Within DFT-PBE, the (001) NiAl2 surface (#71) (film 8.0 angstroms in thickness) is found to have a surface energy of 1.57 J/m2.

Within PET-MAD-S 1.6 (machine-learned potential), the (001) W2MoSi6 surface (#21) (film 6.6 angstroms in thickness) is found to have a surface energy of 2.05 J/m2.

The (10-10) surface of NiAs-type ScTe (P63/mmc) (7.0 Å film) was studied in DFT-PBE (remark: doubtful: it includes the strain energy of another functional's geometry), where its surface energy equals 0.51 J/m2.

Within DFT-PBE, the (11-20) surface of CoAg (P-6m2) (9.3 Å film) (remark: doubtful: it includes the strain energy of another functional's geometry) is found to have a surface energy of 1.11 J/m2.

Within DFT-r2SCAN, the (110) ordered W0.5Mo0.5Si2 surface (#123) (film 9.0 angstroms in thickness) is found to have a surface energy of 2.36 J/m2.

The (001) surface of Ti2NbCN2 (Immm) (18.3 Å film) was studied in WC (remark: doubtful: it includes the strain energy of another functional's geometry), where its surface energy equals 2.69 J/m2.

Within DFT (LDA), the (11-20) hexagonal CdSe surface (film 6.4 angstroms in thickness) (remark: doubtful: it includes the strain energy of another functional's geometry) is found to have a surface energy of 0.42 J/m2.

Within DFT-PBE, the (11-20) Y3In2N5 surface (#166) (film 5.2 angstroms in thickness) is found to have a surface energy of 2.00 J/m2.